| Crystal | Symmetry | System | Functional | Remark | Result | expt. |
|---|---|---|---|---|---|---|
| MgCdS2 | P3m1 | point defect Ag_Cd (site 2 of 3), sublattice concentration 1/9 | r²SCAN+rVV10 | - | computed widest gap near the Fermi level 2.062 eV; computed gap between filled and empty levels 0.000 eV | - |
| indium monosulfide (InS) | R-3m | two-dimensional crystal, 4-layer | HSE06+D3 | - | computed smallest direct gap 1.952 eV | bulk InS (β, orthorhombic): smallest direct gap = 2.58 eV |
| Ti6Rh7Al16 | Fm-3m | point defect Nb_Ti, sublattice concentration 1/6 | hybrid DFT (HSE06) | doubtful: it includes the strain energy of another functional's geometry | substitution energy -0.2 eV | - |
| HfZr5C4 | C2/m | (100) facet, d_slab = 6.9 Å | DFT (PBEsol) | - | surface energy 1.6 J/m2 | - |
| CdZn2HgS3Se | P1 | - | hybrid DFT (HSE06) | doubtful: it includes the strain energy of another functional's geometry | energy of mixing from CdZn3S3Se and CdHg3S3Se in the Cm structure 8.657 meV/atom | - |
| L10 TaIr | - | - | DFT (PBEsol) | without LO-TO splitting | top optical phonon 179 cm-1 | - |
| BaCu3S3 | Pm-3n | - | DFT (r2SCAN) | - | lattice constant a 6.467 Å | - |
| Li2TlAsI6 | - | (11-20)-oriented film, around 11 Å in thickness, indices relative to the ordered structure's axes | hybrid DFT (HSE06) | - | electron affinity 4.2 eV | - |
| C15 TiCo2 | Fd-3m | point defect Au_Co, sublattice concentration 1/16 | hybrid DFT (HSE06) | doubtful: it includes the strain energy of another functional's geometry | substitution energy -9.4 eV | - |
| CaAg2In | P63/mmc | (10-10) surface, 12.3 Å film | DFT (PBEsol) | - | surface energy 1.0 J/m2 | - |
| InGeTe | R-3m | - | r²SCAN+D3(BJ) | - | computed gap between filled and empty levels 0.000 eV | - |
| PbSnPo2 | R-3m | (11-20) facet, d_slab = 9.2 Å | hybrid DFT (HSE06) | - | mean distance to the nearest neighbour 3.063 Å; distance between the film's outermost nuclei 7.393 Å; shortest distance between two atoms 3.039 Å | - |
| Ti3SnC | C2/m | point defect Ta_Ti (site 2 of 2), sublattice concentration 1/18 | hybrid DFT (HSE06) | - | substitution energy 0.8 eV | - |
| PtBiSb | P213 | point defect Bi_Pt (q = 0), 24-atom supercell | hybrid DFT (HSE06) | - | density of states within about 0.4 eV of the Fermi level 0.327 states/eV per atom | - |
| LaScPd2Ga2 | P-3m1 | (10-10) facet, d_slab = 11.5 Å | DFT (r2SCAN) | - | surface energy 1.5 J/m2 | - |
| Co2Pt2NiAl | - | (010)-oriented film, thickness ≈ 7 Å, indices referred to the ordered cell, Cu substituted for the outermost Al | DFT (PBEsol) | - | computed band gap 0.0 eV | - |